r2SCAN+U predicts that monoclinic CrBrCl (C2/c, monoclinic) has a volume of 26.1 A^3/atom.
r2SCAN+rVV10 gives Cs2PdI5Br (I4mm) a total magnetic moment per atom of 0.00 μB/atom.
r2SCAN+rVV10 predicts that cubic MnSeS (F-43m, cubic) has a total magnetic moment per atom of 0.00 μB/atom.
r²SCAN gives hexagonal LiBC (P6₃/mmc, hexagonal) a shear modulus G of 139.8 GPa and a Young's modulus of 324 GPa.
r²SCAN predicts that Ti3O (R-3m) has a heat of formation of -1.43 eV per atom.
PBE0 predicts that cubic Be₂ScF₇ (Pa-3, cubic) has a volume of 14.8 A^3/atom.
r²SCAN predicts that VO (P63/mmc) has a crystallographic density D_x of 5.81 g/cm3 and an energy of cohesion of 5.69 eV per atom. As measured, VO (cubic, Fm-3m) has a cohesive energy of 6.1555 eV per atom (0 K). As measured, VO (cubic, defect NaCl type, Fm-3m) has a density of 5.76 g/cm³.
r2SCAN with independent particles and HSE06's gap, where absorption reaches 1 per μm predicts that hexagonal RbCd(CO₃)F (P-6c2, hexagonal) (gap: HSE06, wavelength: 589, thickness: 500) has a photon energy at which the absorption coefficient reaches 1 μm⁻¹ of 5.80 eV.